DFT results

hybrid DFT (HSE06) predicts that a (100)-oriented surface of tetragonal CsKPdH4 (I-4m2, tetragonal) (film thickness 6.1 Å) has a γ_surf of 0.13 J/m².

r2SCAN+D3(BJ) predicts that a (110)-oriented surface of monoclinic Sc5S2 (C2/c, monoclinic) (film thickness 11.0 Å) (remark: doubtful: it includes the strain energy of another functional's geometry) has a γ_surf of 1.60 J/m².

MACE-MPA-0 (machine-learned potential) predicts that a (100)-oriented surface of orthorhombic Cu2NiO3 (Pmmn, orthorhombic) (film thickness 5.9 Å) (remark: not the ground state) has a γ_surf of 0.95 J/m².

DFT (PBEsol) predicts that the (110) surface of Zr2Co3Si4 (Cmce) (9.6 Å film) has a γ_surf of 2.49 J/m².